Calculated properties

monoclinic IP2Zn (space group P2_1/c) by r2SCAN => ρ 4.07 g/cm³, energy relative to the most stable decomposition products 44 meV/atom, cohesion energy 2.72 eV atom⁻¹
orthorhombic As2CdSn (space group Pbam) by PBEsol => modulus of rigidity (G) 16 GPa, Young's modulus E 38 GPa; vs observed: As2CdSn (I-42d): Young's modulus = 75 GPa
monoclinic Al5GaO9 (space group Cc) by HSE06 => calculated bandgap 7.2 eV
rhombohedral HfMnO3 (space group R3c) by r2SCAN+U => magnetic moment 0.0 Bohr magnetons per atom
monoclinic AsFSe (space group P2_1/c) by r2SCAN+rVV10 => modulus of rigidity (G) 12 GPa, Young's modulus E 29 GPa
monoclinic Br2O2Sn3 (space group P2_1/m) by r2SCAN+rVV10 => modulus of rigidity (G) 11 GPa, Young's modulus E 28 GPa
rhombohedral BrNSr2 (space group R-3m) by HSE06 => calculated direct band gap 2.94 eV, calculated energy gap including spin-orbit interaction 2.87 eV
ScNi4Si (space group P-6m2) by r2SCAN => magnetic moment 0.0 Bohr magnetons per atom
SrCaCdF6 (space group Imm2) by r2SCAN => enthalpy of formation -3.7 eV atom⁻¹
rhombohedral GeMg9Se13Zn3 (space group R3) by r2SCAN => mean atomic volume 26 Å³/atom
orthorhombic AlO4Ta (space group Pbcn) by HSE06 => K_HSE06 265 GPa, HSE06 shear modulus G 144 GPa, modulus of elasticity (HSE06) 367 GPa
cubic Nb6Ni8Sn9 (space group F-43m) by r2SCAN => modulus of rigidity (G) 66 GPa, Young's modulus E 171 GPa
tetragonal COZr2 (101) surface (space group I4_1/amd) by r2SCAN => surface formation energy 1.8 J m⁻²
tetragonal Ag8As (space group I4/mmm) by r2SCAN => mean atomic volume 17 Å³/atom
tetragonal Ba3O5Ti (space group P4/ncc) by HSE06 => calculated direct band gap 4.35 eV, calculated energy gap including spin-orbit interaction 4.33 eV
monoclinic AsBa8Bi3Se2 (space group C2) by r2SCAN, harmonic => min. optical phonon freq. at Γ (DFT-r2SCAN, neg. if imag.) 34 cm⁻¹, highest q = 0 phonon frequency from the analytic part of the r2SCAN dynamical matrix 128 cm⁻¹, softest cell-doubling zone-boundary phonon in r2SCAN (imaginary frequencies given as negative) 27 cm⁻¹, r2SCAN imaginary soft-mode frequency (most negative value, 0 if none) 0 cm⁻¹, maximum phonon wavenumber at the r2SCAN level 148 cm⁻¹, average phonon frequency (r2SCAN) 76 cm⁻¹
cubic Bi3S6Sc (space group Ia-3) by r2SCAN+rVV10, with faces that a learned potential relaxed and DFT didn't => E_form of a 5 nm particle from MLFF-relaxed slabs not re-relaxed in DFT -0.760 eV atom⁻¹
cubic IrSi2 (111) surface (space group Fm-3m), sites: 1 by RPA, on RPBE's structures => ΔE_H* (RPA) -0.34 eV
rhombohedral Mo3OTe3 (space group R-3) by r2SCAN => magnetic moment 0.1 Bohr magnetons per atom
orthorhombic Ba3F48P8Ra (space group Amm2) by HSE06+D3 => calculated direct band gap 9.59 eV, ρ 3.38 g/cm³
BeSiB2As4 (space group I-4) by r2SCAN+rVV10 => enthalpy of formation -0.1 eV atom⁻¹
cubic AlCoMnTa (311) surface (space group F-43m), NSP calculation by r2SCAN (remark: may be polar) => surface formation energy 3.3 J m⁻²
Sn2ClF5 (space group P1) by HSE06 => calculated bandgap 4.5 eV
rhombohedral KN4ScTaZr (space group R3m) by r2SCAN => modulus of rigidity (G) 108 GPa, Young's modulus E 266 GPa
triclinic Cu15LiO32TaY7 (space group P1) by r2SCAN+U (remark: the magnetic order is undecided) => magnetic moment 0.1 Bohr magnetons per atom
monoclinic Ge11HfS24 (001) surface (space group P2) by r2SCAN+rVV10 => surface formation energy 0.7 J m⁻²
CuAlTe2 (space group P-4m2) by r2SCAN+rVV10 => enthalpy of formation -0.4 eV atom⁻¹
orthorhombic SrPbO3 (space group Pnma) by r2SCAN => ρ 7.70 g/cm³, energy relative to the most stable decomposition products -21 meV/atom, cohesion energy 4.53 eV atom⁻¹; vs observed: density = 7.828 g/cm³ (perovskite, from unit-cell volume)
trigonal InNb2S4Sn (space group P-3m1) by r2SCAN+rVV10 => ρ 5.58 g/cm³, energy relative to the most stable decomposition products 58 meV/atom, cohesion energy 4.98 eV atom⁻¹, total density of states (TDOS) at EF 0.34 per eV per atom
monoclinic BiNaS2 (space group C2/c) by r2SCAN+rVV10 => mean atomic volume 23 Å³/atom
Hf11Ti35BeAl (space group Pm) by r2SCAN => modulus of rigidity (G) 45 GPa, Young's modulus E 119 GPa
Al2Si2O7 (space group P-31m) by r2SCAN => mean atomic volume 11 Å³/atom